{"compound": "interstitial O near the interface of SiO2 on Si3N4", "system": "0.5 Å into the amorphous Si3N4 from interface 1, bonded to 2 Si at charge +1, bonded to 2 Si at charge -2", "method": "HSE", "remark": "one site in one model; the defect moves or rebonds away from this site; its depth differs with its charge; this method missed its lab check", "spacing of the (q/q−1) and (q+1/q) charge transition levels, U_eff = ε(q/q−1) − ε(q+1/q), at q = 0 [eV]": 1.35, "spacing of the (q/q−1) and (q+1/q) charge transition levels, U_eff = ε(q/q−1) − ε(q+1/q), at q = -1 [eV]": 0.21}
{"compound": "SiC", "space_group": "F-43m", "system": "cleavage on the (110) plane, cut between atomic planes 1.54 Å apart, with Si and C outermost on both sides", "method": "r²SCAN", "areal density of broken bonds [per nm²]": 14.9, "longitudinal modulus along the plane normal [GPa]": 537}
{"compound": "CH₃CCHCCH₃(ads) → CH₃CCHCCH₂(ads) + H(ads) on RhAl(110) with mixed Al/Rh termination", "method": "harmonic transition-state theory on RPBE//rev-vdW-DF2", "log10 k_f(200 °C) in s⁻¹": 4.3, "log10 k_f(300 °C) in s⁻¹": 5.5, "log10 k_f(400 °C) in s⁻¹": 6.4, "common logarithm of the rate constant of the back reaction in s⁻¹ per site, at 300 °C and unit coverages": 7.8}
{"compound": "single gas-phase pair of neutral O and Ne atoms", "system": "lowest electronic state found, the interaction energy over the bare nuclei's repulsion", "method": "scalar-relativistic r²SCAN", "remark": "not checked against measurements", "screening function at r = 0.7 Å": 0.0398, "screening function at r = 0.8 Å": 0.0262, "screening function at r = 0.9 Å": 0.0176, "screening function at r = 1 Å": 0.0122, "screening function at r = 1.1 Å": 0.00882, "screening function at r = 1.2 Å": 0.00667}
{"compound": "amorphous In2O3", "system": "O atom (bonded to 4 In at 2.11 to 2.29 Å), defect-free, quenched sample 3", "method": "LAK on r²SCAN geometries", "remark": "such values missed their lab check; a learned potential made the glass; the sign means little, as η is near 1", "¹⁷O quadrupolar coupling constant C_Q [MHz]": 2.69}
{"compound": "step NH₃* + F* → NH₂* + HF* on RuAl(100) with Al termination", "method": "harmonic transition-state theory on optB88-vdW//rev-vdW-DF2", "remark": "the same calculation in rev-vdW-DF2 missed its lab check on barriers; a lower minimum lies just before the saddle", "log₁₀(k_1/s⁻¹), forward step, per site with θ = 1 for each adsorbed reactant, T = 200 °C": -5.8, "log₁₀(k_1/s⁻¹), forward step, per site with θ = 1 for each adsorbed reactant, T = 300 °C": -2.7, "log₁₀(k_1/s⁻¹), forward step, per site with θ = 1 for each adsorbed reactant, T = 400 °C": -0.5}
{"compound": "Au (gold)", "space_group": "#225", "system": "migration of a substitutional Cu impurity atom into a neighboring V_Au, 2.92 Å jump with fractional vector 0, 0.5, 0.5", "method": "PBEsol + a wind-force scattering model", "remark": "the same calculation in r2SCAN missed its lab check", "electron-wind coefficient K = Z*_wind ρ for current along the jump (negative for a push along the electron flow) [uOhm cm]": -33}
{"compound": "clean Mo(110) surface", "system": "MoO2Cl2 adsorbed on a full inhibitor layer of C6H6 (bound by C6H6 → C6H5* + ½ H2; 2.6 per nm²), less one molecule per cell,, 1.54 nm² cell", "method": "r²SCAN+rVV10", "remark": "not checked against measurements", "molecular ΔE_ads (negative for binding) [eV]": -5.61}
{"compound": "single gas-phase pair of neutral Y and Te atoms", "system": "lowest electronic state found, relative to the separate atoms", "method": "scalar-relativistic ωB97M-V", "remark": "not checked against measurements", "energy relative to the separated atoms at R = 0.8 Å [eV]": 608.6, "energy relative to the separated atoms at R = 0.9 Å [eV]": 383.2, "energy relative to the separated atoms at R = 1 Å [eV]": 252.4, "energy relative to the separated atoms at R = 1.1 Å [eV]": 171.3, "energy relative to the separated atoms at R = 1.2 Å [eV]": 117.8, "energy relative to the separated atoms at R = 1.3 Å [eV]": 81.05}
{"compound": "Ni diffusion along the Σ5 (001) twist grain boundary in fcc Cu", "method": "GGA-PBEsol", "remark": "the same calculation in r2SCAN missed its lab check; may depend on the cell's width", "Ni interstitial/interstitialcy migration energy, [310] direction [eV]": 0.32, "Ni interstitial/interstitialcy migration energy, [1̄30] direction [eV]": 0.32}
{"compound": "clean a-Al₂O₃", "system": "reaction Al(HCOO)* + HCOOH(g) → Al(HCOO)2* + H* (on O) at a top Al atom (originally bonded to 3 O), 1.11 nm² cell", "method": "rev-vdW-DF2//r²SCAN+rVV10", "remark": "not checked against measurements; one patch of a glass that a learned potential made", "ΔE_uptake of the ligand [eV]": -2.57}
{"compound": "one Li atom on free-standing monolayer 1H-MoS2 with two neighbouring S vacancies in the upper face", "method": "HSE06+rVV10 on r²SCAN+rVV10 geometries", "remark": "not checked against measurements", "penetration barrier from above, relative to the landing site [eV]": 4.69, "through-sheet diffusion barrier from below, starting at the landing site [eV]": 4.61}